At the r2SCAN level, Co2YGeB (I4mm) shows a magnitude of the B quadrupole coupling constant of 1.31 MHz and a highest-frequency B NQR line of 0.654 MHz. At the r2SCAN+rVV10 level, HAsTeO5 (P21/c) shows a magnitude of the As quadrupole coupling constant of 46.8 MHz, a highest-frequency As NQR line of 23.9 MHz, a tellurium electric field gradient (Vzz) of -55.6 ×10²¹ V/m² and an asymmetry parameter of the electric field gradient at Te of 0.16. According to r2SCAN, ekanite (ThCa2Si8O20) has a magnitude of the Th quadrupole coupling constant of 3375 MHz, a highest-frequency Th NQR line of 1013 MHz, a silicon electric field gradient (Vzz) of -2.98 ×10²¹ V/m² and an asymmetry parameter of the electric field gradient at Si of 0.44. According to r2SCAN, Sc6RuAl (I4/mmm) has a magnitude of the Al quadrupole coupling constant of 3.25 MHz and a highest-frequency Al NQR line of 0.975 MHz. At the r2SCAN+U level, BaMo2P3O12 (R-3c) shows a magnitude of the Mo quadrupole coupling constant of 3.31 MHz, a highest-frequency Mo NQR line of 0.953 MHz, a phosphorus electric field gradient (Vzz) of -0.70 ×10²¹ V/m² and an asymmetry parameter of the electric field gradient at P of 0.52. According to r2SCAN+U, NiCrO4·H2O (C2/c) has a magnitude of the Cr quadrupole coupling constant of 6.38 MHz, a highest-frequency Cr NQR line of 3.33 MHz, a hydrogen electric field gradient (Vzz) of 3.10 ×10²¹ V/m², an asymmetry parameter of the electric field gradient at H of 0.08, a magnitude of the H quadrupole coupling constant of 0.214 MHz and a highest-frequency H NQR line of 0.165 MHz. At the r2SCAN level, CaLiAs (Pnma) shows a magnitude of the Ca quadrupole coupling constant of 1.50 MHz, a highest-frequency Ca NQR line of 0.321 MHz, an arsenic electric field gradient (Vzz) of 4.00 ×10²¹ V/m², an asymmetry parameter of the electric field gradient at As of 0.03, a magnitude of the As quadrupole coupling constant of 30.1 MHz and a highest-frequency As NQR line of 15.1 MHz. According to r2SCAN, Pd2SrAsP (I4/mmm) has a magnitude of the As quadrupole coupling constant of 68.5 MHz, a highest-frequency As NQR line of 34.3 MHz, a phosphorus electric field gradient (Vzz) of -5.29 ×10²¹ V/m² and an asymmetry parameter of the electric field gradient at P of 0.00. According to r2SCAN+rVV10, BiSr4NTe (Cmcm) has a magnitude of the N quadrupole coupling constant of 0.987 MHz, a highest-frequency N NQR line of 0.750 MHz, a tellurium electric field gradient (Vzz) of -5.43 ×10²¹ V/m² and an asymmetry parameter of the electric field gradient at Te of 0.17. According to r2SCAN+rVV10, C11H7AuIN (P-1) has a magnitude of the I quadrupole coupling constant of 841 MHz and a highest-frequency I NQR line of 252 MHz. At the r2SCAN level, Ca4N2S (Cmcm) shows a magnitude of the S quadrupole coupling constant of 4.97 MHz and a highest-frequency S NQR line of 2.64 MHz. At the r2SCAN level, marcasite NaO2 shows a magnitude of the O quadrupole coupling constant of 16.0 MHz and a highest-frequency O NQR line of 4.36 MHz. According to r2SCAN, Ir3MnLa2Ge4 (P-4m2) has a magnitude of the Mn quadrupole coupling constant of 6.09 MHz and a highest-frequency Mn NQR line of 1.63 MHz. At the r2SCAN level, Ni4TiZrHfAs4 (Pm) shows a magnitude of the Zr quadrupole coupling constant of 23.6 MHz, a highest-frequency Zr NQR line of 6.25 MHz, a titanium electric field gradient (Vzz) of -2.21 ×10²¹ V/m², an asymmetry parameter of the electric field gradient at Ti of 0.39, a magnitude of the Ti quadrupole coupling constant of 13.2 MHz and a highest-frequency Ti NQR line of 2.79 MHz. According to r2SCAN, Y3GeS2 (Immm) has a magnitude of the S quadrupole coupling constant of 1.13 MHz and a highest-frequency S NQR line of 0.566 MHz. At the r2SCAN+rVV10 level, InBiBa2Se5 (Cmc21) shows a magnitude of the In quadrupole coupling constant of 132 MHz and a highest-frequency In NQR line of 20.5 MHz. At the r2SCAN level, Mn6La2BaSi6 (I4/mmm) shows a magnitude of the La quadrupole coupling constant of 1.44 MHz and a highest-frequency La NQR line of 0.308 MHz. According to r2SCAN, Pd2MgTb2 (P4/mbm) has a magnitude of the Pd quadrupole coupling constant of 124 MHz and a highest-frequency Pd NQR line of 35.4 MHz. According to r2SCAN, BaCaPd2Zn2 (P-3m1) has a magnitude of the Ca quadrupole coupling constant of 0.076 MHz, a highest-frequency Ca NQR line of 0.016 MHz, a palladium electric field gradient (Vzz) of 4.05 ×10²¹ V/m², an asymmetry parameter of the electric field gradient at Pd of 0.00, a magnitude of the Pd quadrupole coupling constant of 64.7 MHz and a highest-frequency Pd NQR line of 19.4 MHz. At the r2SCAN level, CuMn2Sb3 (P-4m2) shows a magnitude of the Cu quadrupole coupling constant of 3.36 MHz and a highest-frequency Cu NQR line of 1.68 MHz. According to r2SCAN, RuRbF5 (C2/c) has a magnitude of the Ru quadrupole coupling constant of 215 MHz and a highest-frequency Ru NQR line of 61.2 MHz. According to r2SCAN+rVV10, MnRbSb (P4/nmm) has a magnitude of the Mn quadrupole coupling constant of 13.1 MHz, a highest-frequency Mn NQR line of 3.93 MHz, an antimony electric field gradient (Vzz) of -0.41 ×10²¹ V/m², an asymmetry parameter of the electric field gradient at Sb of 0.00, a magnitude of the Sb quadrupole coupling constant of 5.39 MHz and a highest-frequency Sb NQR line of 1.62 MHz. According to r2SCAN+rVV10, MgSHI (P63mc) has a magnitude of the H quadrupole coupling constant of 0.147 MHz, a highest-frequency H NQR line of 0.110 MHz, a sulfur electric field gradient (Vzz) of 14.8 ×10²¹ V/m², an asymmetry parameter of the electric field gradient at S of 0.00, a magnitude of the S quadrupole coupling constant of 24.9 MHz and a highest-frequency S NQR line of 12.4 MHz. According to r2SCAN, GaPd6Ba2B (R-3m) has a magnitude of the Pd quadrupole coupling constant of 120 MHz, a highest-frequency Pd NQR line of 35.5 MHz, a gallium electric field gradient (Vzz) of -13.8 ×10²¹ V/m², an asymmetry parameter of the electric field gradient at Ga of 0.00, a magnitude of the Ga quadrupole coupling constant of 57.0 MHz and a highest-frequency Ga NQR line of 28.5 MHz.